DFT results

Compound; Symmetry; Theory; Average volume per atom [Å³ per atom]
ordered Mg0.5Hg0.5Te; #31; PBEsol; 33.9